First-principles data

crystal	functional	remark	conduction-band offset (K0.5Ag0.5Ta0.5Nb0.5O3 minus AgNb0.5Sb0.5O3) [eV]
AgNbxSb1−xO3 (x = 0.5)/K0.5Ag0.5Ta0.5Nb0.5O3 heterostructure on a (001) AgNb0.5Sb0.5O3 substrate	a dielectric-dependent hybrid+SOC	this method failed a lab check: barrier for electrons	-0.500